HSE run on diamond-cubic Ge in Fd-3m, #227, lattice vacancy complexed with H in an interstitial position (V_Ge–H_i), at the measured lattice, charge 0, spin 1/2, about Cs symmetry, nucleus: Ge with 4 Ge at 2.44 to 2.49 Å, 5.89 Å from the atom with the most spin, mean of 2 alike (remark: probably depends on the cell's size; sensitive to the k-mesh; rough, as it's sensitive to the k-mesh; the isotropic part lacks core polarization) finished: principal HFCC A(⁷³Ge), smallest in magnitude = -6.92 MHz, intermediate-magnitude principal value of the ⁷³Ge hyperfine tensor = -7.18 MHz, principal component of A(⁷³Ge) with the largest absolute value = -13.5 MHz